Simulation summary

compound, system, method, remark, result
aqueous cleavage of the Sn-O bond of Sn(OH)3-OSn(OH)3 (a cluster model of SnO2) by oxalic acid, "3 further explicit waters, etchant at 1 mol/L, a path on which the metal first binds the new group", LC-ωPBE-D3(BJ)/SMD//B3LYP-D4, "this method missed its lab check; rough, as its top isn't a saddle; the metal has fewer neighbors than in many solids, so may react far more easily than its film; the metal may hold too few waters; ωB97M-V's barriers on metals are below measured ones; forms with a further bridge, which can be much lower, were left out", "Gibbs free energy barrier at 25 °C (largest rise from the reactants or any preceding minimum) 60.0 kJ mol⁻¹; log10 k (Eyring, per bond, k in s⁻¹, 25 °C, 1 M etchant) 2.3"
aqueous hydrolysis of the silicon–nitrogen bond by H2O in silicon nitride modeled as the Si(OH)2F-NHSiH3 cluster, "3 further explicit waters, in pure water, associative path", PBE0-D3(BJ)/SMD//B3LYP-D4, this method missed its lab check; ωB97M-V's Si-N barriers are far below those from measured etch rates, "Gibbs free energy barrier at 25 °C (largest rise from the reactants or any preceding minimum) 51.3 kJ mol⁻¹; log₁₀(k_TST/s⁻¹) per bond (pure H₂O, 25 °C) 3.8"
aqueous cleavage of the B-N bond of B(OH)2-NHBH2 (a cluster model of boron nitride) by OH⁻, "3 further explicit waters, etchant at 1 mol/L, associative path", DLPNO-CCSD(T)/CBS//B3LYP-D4 plus ωB97M-V/SMD solvation, this method missed its lab check, "Gibbs free energy barrier at 25 °C (largest rise from the reactants or any preceding minimum) 87.5 kJ mol⁻¹; log10 k (Eyring, per bond, k in s⁻¹, 25 °C, 1 M etchant) -2.5"
the aqueous cleavage of the Si-C bond of SiF3-CH3 (a cluster model of a low-k organosilicate) by HF2⁻, "4 further explicit waters, etchant at 1 mol/L, associative path", DLPNO-CCSD(T)/CBS//B3LYP-D4 plus ωB97M-V/SMD solvation, this method missed its lab check, "Gibbs free energy barrier at 25 °C (largest rise from the reactants or any preceding minimum) 121.0 kJ mol⁻¹; log10 k (Eyring, per bond, k in s⁻¹, 25 °C, 1 M etchant) -8.4"
silicon–oxygen bond rupture by the combined action of HF and HCl in water for the Si(CH3)(OH)2–OSiH3 cluster representing a low-k organosilicate, "3 further explicit waters, etchant at 1 mol/L, its parts already together, an alternative to the lowest path found, associative path", ωB97M-V/SMD//B3LYP-D4, this method missed its lab check, Gibbs free energy barrier at 25 °C (largest rise from the reactants or any preceding minimum) 57.8 kJ mol⁻¹
aqueous cleavage of the Si-B bond of Si(OH)3-BH3⁻ (a cluster model of boron-doped silicon) by water, "3 further explicit waters, in pure water, an alternative to the lowest path found, direct path with no adduct", ωB97M-V/SMD//B3LYP-D4, this method missed its lab check, Gibbs free energy barrier at 25 °C (largest rise from the reactants or any preceding minimum) 146.0 kJ mol⁻¹
H2O2-mediated Y–O bond scission in the Y2O3 model cluster Y(OH)F(H2O)-OY(OH)2(H2O) in water without cleavage of the etchant's O–O bond, "3 further explicit waters, etchant at 1 mol/L, an alternative to the lowest path found, a path on which the metal first binds the new group", LC-ωPBE-D3(BJ)/SMD//B3LYP-D4, "this method missed its lab check; the metal has fewer neighbors than in many solids, so may react far more easily than its film; the metal may hold too few waters; ωB97M-V's barriers on metals are below measured ones; forms with a further bridge, which can be much lower, were left out", Gibbs free energy barrier at 25 °C (largest rise from the reactants or any preceding minimum) 43.0 kJ mol⁻¹
aqueous cleavage of the Sn-O bond of Sn(OH)3-OSn(OH)2CH3 (a cluster model of a tin-oxo resist) by H2O2 (keeping its O-O bond), "3 further explicit waters, etchant at 1 mol/L, a path on which the metal first binds the new group", ωB97M-V/SMD//B3LYP-D4, "this method missed its lab check; rough, as its top isn't a saddle; the metal has fewer neighbors than in many solids, so may react far more easily than its film; the metal may hold too few waters; ωB97M-V's barriers on metals are below measured ones; forms with a further bridge, which can be much lower, were left out", "Gibbs free energy barrier at 25 °C (largest rise from the reactants or any preceding minimum) 54.3 kJ mol⁻¹; log10 k (Eyring, per bond, k in s⁻¹, 25 °C, 1 M etchant) 3.3"
the aqueous cleavage of the Si-O bond of SiF3-OAs(OH)2 (a cluster model of arsenic-doped oxide) by HF, "3 further explicit waters, etchant at 1 mol/L, an alternative to the lowest path found, associative path", r2SCAN-D4/SMD//B3LYP-D4, this method missed its lab check; a structure keeps a stray imaginary mode, Gibbs free energy barrier at 25 °C (largest rise from the reactants or any preceding minimum) 33.6 kJ mol⁻¹
the aqueous cleavage of the Si-Si bond of SiH(SiH3)(OH)-SiH3 (a cluster model of silicon) by water (helped by H3PO4), "3 further explicit waters, etchant at 1 mol/L, associative path", ωB97M-V/SMD//B3LYP-D4, this method missed its lab check, "Gibbs free energy barrier at 25 °C (largest rise from the reactants or any preceding minimum) 105.7 kJ mol⁻¹; log10 k (Eyring, per bond, k in s⁻¹, 25 °C, 1 M etchant) -5.7; Eyring log(k2/M⁻¹ s⁻¹) per bond at 25 °C and infinite dilution -5.7"
aqueous cleavage of the Si-O bond of Si(CH(CH3)2)(OH)2-OSiH3 (a cluster model of a low-k film or a silane's monolayer) by HF with H3O⁺, "3 further explicit waters, etchant at 1 mol/L, its parts already together, a second alternative to the lowest path found, associative path", ωB97M-V/SMD//B3LYP-D4, this method missed its lab check; a structure keeps a stray imaginary mode, Gibbs free energy barrier at 25 °C (largest rise from the reactants or any preceding minimum) 71.7 kJ mol⁻¹
Si-O scission by HF2⁻(aq) in SiF3-OSi(CH3)3 (silylated oxide/low-k cluster model), "3 further explicit waters, etchant at 1 mol/L, an alternative to the lowest path found, associative path", ωB97M-V/SMD//B3LYP-D4, "this method missed its lab check; rough, as a constrained structure stands in for a saddle", Gibbs free energy barrier at 25 °C (largest rise from the reactants or any preceding minimum) 30.1 kJ mol⁻¹